{"compound": "S4 Sn1 Zr1", "system": "two-dimensional crystal", "method": "rev-vdW-DF2", "electron affinity [eV]": 6.56}
{"compound": "S1 Se1 Zr1", "system": "two-dimensional crystal, biaxial in-plane strain ε = +3%", "method": "rSCAN", "remark": "doubtful", "electron affinity [eV]": 4.98}
{"compound": "Br1 N1 Zr1", "system": "two-dimensional crystal", "method": "GGA-PBEsol", "electron affinity [eV]": 4.63}
{"compound": "Bi2 Te3", "system": "two-dimensional crystal, biaxial in-plane strain ε = +1%", "method": "PBE+D3(BJ)", "electron affinity [eV]": 4.51}
{"compound": "GaSe", "system": "sheet, on the lattice of GaTe", "method": "HSE", "electron affinity [eV]": 4.34}
{"compound": "AlBSb2", "system": "sheet", "method": "PBEsol+SOC", "electron affinity [eV]": 4.20}
{"compound": "YOCl", "system": "sheet, on the lattice of BiOCl", "method": "GGA-PBE", "electron affinity [eV]": 2.82}
{"compound": "SnSb2Se2Te2", "system": "sheet, +1.6% uniaxial strain along a shortest lattice vector", "method": "RPBE", "remark": "doubtful", "electron affinity [eV]": 4.35}